Simulation summary

| crystal | symmetry | case | method | remark | result |
|---|---|---|---|---|---|
| α-Al2O3 | R-3c | carbon at the aluminum position (C_Al), net spin 0 μB at charge +1 and 1 μB at charge 0 | HISS | such barriers missed their lab check, and real ones can be far lower | height of the crossing point above the initial-state minimum in the configuration coordinate diagram, electron capture at q = +1 1.28 eV; electron capture barrier from Marcus theory (initial charge state +1) 0.46 eV; classical barrier to hole trapping by the defect in charge state 0, from configuration-coordinate curves 1.33 eV; Marcus activation energy for hole capture by the defect in charge state 0 1.22 eV |
| ordered Hf0.5Zr0.5O2 | Pc | aluminum at the zirconium position (Al_Zr), net spin 1 μB at charge 0 and 0 μB at charge -1 | HSE06 hybrid DFT | the same atoms are lower as another defect; such barriers missed their lab check, and real ones can be far lower | height of the crossing point above the initial-state minimum in the configuration coordinate diagram, electron capture at q = 0 1.72 eV |
| β-Ga2O3 | C2/m | vacancy–zirconium defect pair (Vac_Ga–Zr_Ga), on the Ga site with 4 O neighbours at a mean 1.84 Å and the Ga site with 4 O neighbours at a mean 1.84 Å, net spin 2 μB at charge +2 and 1 μB at charge +1 | r2SCAN meta-GGA | the same atoms are lower as another defect; one charge is never the lowest (negative U); the spin is unsure; the pair isn't bound at some charges; one vibration describes it poorly; from an extrapolated curve; such barriers missed their lab check, and real ones can be far lower | height of the crossing point above the initial-state minimum in the configuration coordinate diagram, electron capture at q = +2 0.05 eV; electron capture barrier from Marcus theory (initial charge state +2) 0.15 eV |
| monoclinic HfO2 | P21/c | hydrogen–sulfur defect pair (H_i–S_O), on the O site with 3 Hf neighbours at a mean 2.08 Å, net spin 1 μB at charge 0 and 0 μB at charge -1 | HSE06 hybrid DFT | one charge is never the lowest (negative U); such barriers missed their lab check, and real ones can be far lower | height of the crossing point above the initial-state minimum in the configuration coordinate diagram, electron capture at q = 0 0.14 eV; electron capture barrier from Marcus theory (initial charge state 0) 0.22 eV |
| wurtzite GaN | - | hydrogen–oxygen defect pair (H_i–O_N), net spin 1 μB at charge +1 and 0 μB at charge 0, in a metastable form at charge 0 | HISS | one charge is never the lowest (negative U); the pair isn't bound at some charges; such barriers missed their lab check, and real ones can be far lower | height of the crossing point above the initial-state minimum in the configuration coordinate diagram, electron capture at q = +1 0.03 eV; electron capture barrier from Marcus theory (initial charge state +1) 0.03 eV; classical barrier to hole trapping by the defect in charge state 0, from configuration-coordinate curves 2.27 eV; Marcus activation energy for hole capture by the defect in charge state 0 1.61 eV |
| zinc-blende InP | - | ruthenium at the indium position (Ru_In), net spin 1 μB at charge 0 and 2 μB at charge -1 | HSE06 hybrid DFT | from an extrapolated curve; such barriers missed their lab check, and real ones can be far lower | classical barrier to hole trapping by the defect in charge state -1, from configuration-coordinate curves 1.52 eV |
| diamond cubic Si | - | substitutional oxygen (O_Si), net spin 0 μB at charge 0 and 1 μB at charge -1 | HISS | it has rearranged away from the named sites; a lower electronic state was found; such barriers missed their lab check, and real ones can be far lower | height of the crossing point above the initial-state minimum in the configuration coordinate diagram, electron capture at q = 0 0.04 eV; electron capture barrier from Marcus theory (initial charge state 0) 0.07 eV; Marcus activation energy for hole capture by the defect in charge state -1 1.00 eV |
| monoclinic ZrO2 | P21/c | Ni on Zr's site, net spin 2 μB at charge +2 and 1 μB at charge +1, in a metastable form at charge +2 | HSE06 hybrid DFT | the same atoms are lower as another defect; the host also self-traps holes; from an extrapolated curve; such barriers missed their lab check, and real ones can be far lower | classical barrier to hole trapping by the defect in charge state +1, from configuration-coordinate curves 0.15 eV; Marcus activation energy for hole capture by the defect in charge state +1 0.17 eV |
| InGaZnO4 | P2/m | interstitial F next to interstitial F, with its cations ordered, net spin 1 μB at charge -1 and 0 μB at charge -2, in a metastable form at charge -2 | r2SCAN meta-GGA | one charge is never the lowest (negative U); from an extrapolated curve; such barriers missed their lab check, and real ones can be far lower | classical barrier to hole trapping by the defect in charge state -2, from configuration-coordinate curves 0.08 eV |
| zinc-blende GaSb | F-43m | gallium vacancy defect (Vac_Ga), net spin 1 μB at charge -2 and 0 μB at charge -3 | HISS | from an extrapolated curve; such barriers missed their lab check, and real ones can be far lower | classical barrier to hole trapping by the defect in charge state -3, from configuration-coordinate curves 0.83 eV |
| zinc-blende AsGa | - | rhodium at the gallium position (Rh_Ga), net spin 1 μB at charge +1 and 2 μB at charge 0 | DD-r2SCAN | the spin is unsure; from an extrapolated curve; such barriers missed their lab check, and real ones can be far lower | height of the crossing point above the initial-state minimum in the configuration coordinate diagram, electron capture at q = +1 1.15 eV; classical barrier to hole trapping by the defect in charge state 0, from configuration-coordinate curves 0.19 eV |
| β-N4Si3 | - | vacancy–phosphorus defect pair (Vac_N–P_Si), on the N site with 3 Si neighbours at a mean 1.74 Å, net spin 1 μB at charge -1 and 0 μB at charge -2 | HSE06 hybrid DFT | one charge is never the lowest (negative U); the carrier changes its orbital on the way; such barriers missed their lab check, and real ones can be far lower | height of the crossing point above the initial-state minimum in the configuration coordinate diagram, electron capture at q = -1 0.03 eV; electron capture barrier from Marcus theory (initial charge state -1) 0.01 eV |